Simulation summary

(0001) surface of fluorinated α-Al$_{2}$O$_{3}$, 15.3 F atoms/nm², ligand transfer F* + B(CH3)3 → CH3* + BF(CH3)2, which hands CH3 to a top Al atom (originally bonded to 3 O and 3 F), 1.37 nm² cell by rev-vdW-DF2//r2SCAN+rVV10 (remark: not checked against measurements; a surface atom is also pulled from its site) → reaction energy (from the separated reactants to the adsorbed products, before desorption) 1.76 eV
elementary step SiH$_{3}$Cl* → SiH$_{2}$Cl* + H* on the Si termination of Mo$_{3}$Si(110) at 5.9 nm⁻² I precoverage, 1.35 nm² cell by optB88-vdW//rev-vdW-DF2 (remark: not checked against measurements) → reaction energy (each species adsorbed separately) 0.77 eV
decomposition of chemisorbed or physisorbed CH$_{3}$CCH to surface-bound CH$_{3}$CC and H on Co/Si-terminated CoSi$_{2}$(110) by RPBE//rev-vdW-DF2 (remark: not checked against measurements) → reaction energy (each species adsorbed separately) 0.95 eV
reaction Zr(CH3)Cp2* → ZrCp2* + CH3* on Al-terminated D023-ZrAl3(110) by rev-vdW-DF2 (remark: this method puts whole depositions too far uphill) → reaction energy (each species adsorbed separately) -0.02 eV
AlF dissociation step on Al-terminated NiAl(100) (AlF(a) → Al(a) + F(a)) by r2SCAN+rVV10//rev-vdW-DF2 (remark: this method puts whole depositions too far uphill) → reaction energy (each species adsorbed separately) -0.37 eV
(101) face of α-cristobalite (SiO$_{2}$) bearing 4.9 single silanols (≡Si–OH) per square nanometre, reaction Zr-O-H* + InMe3 → Zr-O-InMe2* + CH4 (next cycle's ligand exchange; following O-H* + ZrCl4 → O-ZrCl3* + HCl and then O-ZrCl3* + H2O → O-ZrCl2(OH)* + HCl and then O-ZrCl2(OH)* + H2O → O-ZrCl(OH)2* + HCl and then O-ZrCl(OH)2* + H2O → O-Zr(OH)3* + HCl; the grafted Zr is bonded to one O and one OH of the surface), 1.63 nm² cell by RPBE//r2SCAN+rVV10 (remark: not checked against measurements; other bonds change too) → reaction energy (from the separated reactants to the separated products) -1.07 eV, reaction energy (from the separated reactants to the adsorbed products, before desorption) -0.98 eV, desorption energy of the gaseous product -0.09 eV
surface reaction AlH$_{3}$_ads → AlH$_{2}$_ads + H_ads on single-crystal Pt(111) by rev-vdW-DF2 (remark: this method puts whole depositions too far uphill; a bond is so stretched that an adsorbate may be little more than its pieces) → reaction energy (each species adsorbed separately) -0.33 eV
Ga$_{2}$O$_{3}$ in the amorphous state, reaction Ga-O + HCl → Ga-Cl + H-O of one molecule with one Ga-O bond, at one 2.03 Å bond picked for a low transition state, with the attacked Ga bonded to 5 O, and the leaving O to 4 Ga at angles of 92°, 94° and 138° to the bond by r2SCAN+rVV10 (remark: this method missed its lab check on reaction energies; a learned potential made the glass; other bonds change too; the search is unsure in glasses with a metal; the molecule splits at another bond first) → reaction energy (from the free gas and the empty glass, negative if favourable) -0.22 eV